Computed values

Q: What does r²SCAN give for a Ga atom (bonded to 4 O at 1.79 to 1.89 Å) in amorphous In-Ga-Zn oxide (In:Ga:Zn = 1:4:1) (defect-free, quenched sample 6) (remark: such values missed their lab check; a learned potential made the glass)?
A: The quadrupole coupling C_Q of ⁷¹Ga is -20.3 MHz and the field-gradient asymmetry η is 0.16.

Task: estimate the r²SCAN result for a Ga atom (neighbours O at 1.82, 1.89 and 1.93 Å; H at 1.56 Å; nearest metal Ga at 2.88 Å; 1.56 Å from the defect) at an O vacancy with one H 3.0 Å away (charge +1; as H on metal; the missing O was bonded to 2 In and 2 Ga; the metals nearest to the vacant site are In at 2.2 Å, Ga at 2.4 Å, Ga at 2.4 Å, In at 2.8 Å and Ga at 3.4 Å) in amorphous In-Ga-O with In:Ga = 1:1 (remark: such values missed their lab check; a learned potential made the glass).
Answer: quadrupole coupling C_Q of ⁷¹Ga 26.1 MHz and field-gradient asymmetry η 0.86

Q: What does HSE06 on r²SCAN geometries give for a Ga atom (bonded to 4 O; 3.06 Å from the defect) at interstitial H (charge -1; as H on metal; nearest metals Zn at 1.7 Å, Zn at 1.8 Å, Ga at 3.0 Å, Ga at 3.1 Å and Ga at 3.1 Å) in amorphous Ga-Zn-O with Ga:Zn = 1:1 (remark: such values missed their lab check; a learned potential made the glass; usually not the lowest form at this charge)?
A: The quadrupole coupling C_Q of ⁷¹Ga is -17.9 MHz.

Task: estimate the r²SCAN result for a Ga atom (bonded to 4 O; to 5 O without the defect; 2.44 Å from the defect) at an O vacancy holding one H (charge -1; as H on metal; the missing O was bonded to 1 In and 2 Ga; nearest metals Ga at 1.8 Å, In at 2.1 Å, Ga at 2.4 Å, In at 3.0 Å and Ga at 3.6 Å) in amorphous In-Ga-O with In:Ga = 1:2 (remark: such values missed their lab check; a learned potential made the glass; it may ionize in a larger cell; metals trap two of the electrons, and in HSE06 such forms are almost never as stable as charge +1).
Answer: quadrupole coupling C_Q of ⁷¹Ga 21.0 MHz and field-gradient asymmetry η 0.22

Q: What does HSE06 on r²SCAN geometries give for a Ga atom (bonded to 4 O; 3.37 Å from the defect) at interstitial H (charge +1; as a hydroxyl; nearest metals Zn at 2.3 Å, Zn at 2.5 Å, Ga at 2.7 Å, Ga at 3.0 Å and In at 3.0 Å) in amorphous InGaZnO4 (cooled at 270 K/ps) (remark: such values missed their lab check; a learned potential made the glass)?
A: The quadrupole coupling C_Q of ⁷¹Ga is -18.0 MHz.

Task: estimate the LAK on r²SCAN geometries result for a Ga atom (neighbours O at 1.85, 1.87 and 1.92 Å; H at 1.60 Å; nearest metal Ga at 2.80 Å; 1.6 Å from the defect) at an O vacancy holding one H (charge -1; as H on metal; the missing O was bonded to 3 Ga; nearest metals Ga at 1.5 Å, Ga at 1.5 Å, Ga at 1.8 Å, Ga at 3.3 Å and Ga at 3.5 Å) in amorphous Ga-Zn-O with Ga:Zn = 5:1 (remark: such values missed their lab check; a learned potential made the glass; metals trap two of the electrons).
Answer: quadrupole coupling C_Q of ⁷¹Ga -25.0 MHz and field-gradient asymmetry η 0.51

Task: estimate the r²SCAN result for a Ga atom (bonded to 5 O at 1.78 to 2.31 Å) in amorphous-phase Ga2O3 (no defects, quench #5) (remark: such values missed their lab check; a learned potential made the glass).
Answer: quadrupole coupling C_Q of ⁷¹Ga -27.8 MHz and field-gradient asymmetry η 0.85

Task: estimate the r²SCAN result for a Ga atom (bonded to 4 O; 2.88 Å from the defect) at an O vacancy holding two H (charge +2; as one H on metal and a hydroxyl; the missing O was bonded to 2 In and 1 Zn; nearest metals In at 1.8 Å, Zn at 2.5 Å, Zn at 2.7 Å, In at 2.8 Å and Zn at 3.2 Å) in amorphous 2:1:2 indium-gallium-zinc oxide (remark: such values missed their lab check; a learned potential made the glass; the structure isn't a minimum in HSE06; includes a lasting rearrangement of the glass).
Answer: quadrupole coupling C_Q of ⁷¹Ga -9.1 MHz and field-gradient asymmetry η 0.78

Q: What does r²SCAN give for a Ga atom (bonded to 4 O; 3.85 Å from the defect) at an O vacancy holding one H (charge -1; as H on metal; the missing O was bonded to 1 Ga and 2 Zn; nearest metals Zn at 1.4 Å, Ga at 1.6 Å, Zn at 2.3 Å, Zn at 3.2 Å and Zn at 3.3 Å) in amorphous Ga-Zn-O with Ga:Zn = 1:2 (remark: such values missed their lab check; a learned potential made the glass; metals trap two of the electrons, and in HSE06 such forms are almost never as stable as charge +1)?
A: The quadrupole coupling C_Q of ⁷¹Ga is -11.0 MHz and the field-gradient asymmetry η is 0.19.

Q: What does LAK on r²SCAN geometries give for a Ga atom (bonded to 5 O; 3.53 Å from the defect) at an O vacancy holding two H (charge 0; as two H on metals; the missing O was bonded to 2 In and 2 Ga; nearest metals Ga at 1.6 Å, Ga at 1.9 Å, In at 2.9 Å, In at 3.4 Å and In at 3.5 Å) in amorphous 3:2:1 indium-gallium-zinc oxide (remark: such values missed their lab check; a learned potential made the glass; includes a lasting rearrangement of the glass)?
A: The quadrupole coupling C_Q of ⁷¹Ga is 9.0 MHz.

Task: estimate the HSE06 on r²SCAN geometries result for a Ga atom (bonded to 5 O; 3.93 Å from the defect) at an O vacancy (charge +2; the missing O was bonded to 2 In, 1 Ga and 1 Zn; nearest metals Ga at 2.1 Å, In at 2.3 Å, Zn at 2.6 Å, In at 3.1 Å and Zn at 3.3 Å) in amorphous 1:2:1 indium-gallium-zinc oxide (remark: such values missed their lab check; a learned potential made the glass).
Answer: quadrupole coupling C_Q of ⁷¹Ga -28.9 MHz

Q: What does HSE06 on r²SCAN geometries give for a Ga atom (bonded to 4 O at 1.82 to 1.89 Å) (the higher in coupling of 2 such) in amorphous In-Ga-Zn oxide (In:Ga:Zn = 2:3:1) (defect-free, quenched sample 7) (remark: such values missed their lab check; a learned potential made the glass)?
A: The quadrupole coupling C_Q of ⁷¹Ga is 18.1 MHz.

Q: What does r²SCAN give for a Ga atom (bonded to 5 O at 1.85 to 2.04 Å) in amorphous In-Ga oxide (In:Ga = 1:5) (defect-free, quenched sample 3) (remark: such values missed their lab check; a learned potential made the glass)?
A: The quadrupole coupling C_Q of ⁷¹Ga is 12.1 MHz and the field-gradient asymmetry η is 0.89.

Task: estimate the HSE06 on r²SCAN geometries result for a Ga atom (bonded to 5 O at 1.88 to 2.05 Å) in amorphous In-Ga-O with In:Ga = 3:1 (no defects, quench #6) (remark: such values missed their lab check; a learned potential made the glass; the sign means little, as η is near 1).
Answer: quadrupole coupling C_Q of ⁷¹Ga -20.4 MHz

Q: What does r²SCAN give for a Ga atom (bonded to 4 O; 2.86 Å from the defect) at interstitial H (charge +1; as a hydroxyl; nearest metals Zn at 2.4 Å, Zn at 2.6 Å, Zn at 2.8 Å, Ga at 2.9 Å and In at 3.0 Å) in amorphous 1:1:2 indium-gallium-zinc oxide (remark: such values missed their lab check; a learned potential made the glass; includes a lasting rearrangement of the glass)?
A: The quadrupole coupling C_Q of ⁷¹Ga is 15.1 MHz and the field-gradient asymmetry η is 0.71.

Task: estimate the HSE06 on r²SCAN geometries result for a Ga atom (bonded to 4 O at 1.81 to 1.86 Å) in amorphous 2:1:3 indium-gallium-zinc oxide (no defects, quench #5) (remark: such values missed their lab check; a learned potential made the glass).
Answer: quadrupole coupling C_Q of ⁷¹Ga 19.3 MHz